First-principles data

crystal & system & theory & remark & result \\
\hline
free-standing Hf$_{0.5}$Zr$_{0.5}$O$_{2}$ slab (parent phase: polar orthorhombic Pca21, orientation: (101), cation layers: 4) & polar axis along c, alternating Hf and Zr planes, clean surfaces & HSE06 on r2SCAN+rVV10 geometries & not checked against measurements; the k-mesh can miss a band edge & IP of the P+ surface 6.00 eV; ionisation energy I of the surface with negative bound charge 7.00 eV; electron affinity of the positive polar surface 1.62 eV; EA (negative polar face) 2.63 eV; calculated E$_{g}$ (counting any surface states) 4.38 eV \\
interstitial Cu atom in hydrogenated amorphous silicon containing 10 at.% hydrogen & charge state -1, E$_{F}$ at midgap, averaged over the lowest-energy site of each cell & PBEsol on r2SCAN geometries & not checked against measurements; a learned potential made the glass; the glass settled further in some cells & E$_{sol}$ vs. bulk Cu 0.28 eV; solution energy (atomic Cu reference) -3.79 eV \\
hcp Ru & r2SCAN-optimized geometry & LAK & - & (ρ₀λ)_a, constant mean free path 5.14 ×10⁻¹⁶ Ω m²; ρλ along the c axis at constant λ 3.78 ×10⁻¹⁶ Ω m²; ρ×λ figure of merit (constant mean free path, from the isotropic average of the conductivity tensor) 4.59 ×10⁻¹⁶ Ω m² \\
bare RuAl(110) surface & N atom (in C2H6N; bonded to 2 C, and to Al and Ru of the surface) of reacted Sn(NMe2)4 (split into C6H18N3Sn (on Al and Ru) and C2H6N (on Al and Ru)), surface coverage 1.00 nm⁻² & RPBE ΔSCF on r2SCAN+rVV10 geometries & its lab check passed, but had no case like this; other products may be lower & E$_{B}$(N 1s) (E$_{F}$ = 0, calibrated to one experimental line) 398.22 eV \\
Si–H bond-breaking reaction of SiHF$_{2}$-H with water in the aqueous phase & neat H₂O, associative path, 3 added explicit H₂O & PBE0-D3(BJ)/SMD//B3LYP-D4 & this method missed its lab check; the change with temperature is unreliable & log10 of the per-bond transition state theory rate in s⁻¹ at 80 °C in pure H2O 3.3; log10 of the per-bond transition state theory rate in s⁻¹ at 160 °C in pure H2O 3.8 \\
gaseous Ir(EtCp)(CO) & name: carbonyl(ethylcyclopentadienyl)iridium & ωB97M-V//ωB97X-D3(BJ) & not checked against measurements; a ground state's spin is unsure & IE_v 6.93 eV; ionization energy (adiabatic) 6.65 eV; EA_vert 1.24 eV; adiabatic electron affinity EA_ad 1.52 eV \\
bare (001) surface of C54-TiSi$_{2}$ & Cl atom (bonded to Si; Cl-Si 2.09 Å) of intact adsorbed Si2Cl6, surface coverage 0.64 nm⁻² & r2SCAN ΔSCF on r2SCAN+rVV10 geometries & its lab check passed, but had no case like this; the thin slab distorts; the surface is metastable, as it has a lower form; partly dissociated, with a bond stretched by over 18%; at best metastable, as a reacted form is lower; a bond of the surface opens & E$_{B}$(Cl 2p3/2) (E$_{F}$ = 0, calibrated to one experimental line) 199.12 eV \\
monoclinic HfO$_{2}$ & molybdenum substitutional on hafnium, charge -3, spin 1/2, about C1 symmetry, nucleus: Hf with 7 O at 1.99 to 2.41 Å and 1 Mo at 2.74 Å, 2.74 Å from the atom with the most spin & PBEsol on HSE06 geometries & this charge is never the stable one & atomic spin population (Voronoi partitioning) -0.038 electrons \\